We ran DFT (r2SCAN) on tetragonal Ca5Ge3 in I4/mcm and found that its net magnetic moment is 0.00 μB per atom.